Calculations on hexagonal Pd6Ge2Si in P-6 (-1.2% biaxial strain in the (0001) plane) with DFT-PBEsol yield a density of electronic states g(E) within roughly 0.2 eV on either side of the Fermi level of 0.206 states/eV per atom, a total energy per atom referenced to zero strain of 1.540 meV atom⁻¹ and an average in-plane stress (tensile positive) of -1.297 GPa. Calculations on cubic Mg2HfTiO6 in Fm-3m with DFT-PBE (remark: doubtful: it includes the strain energy of another functional's geometry) yield a ΔH_f of -2.63 eV per atom.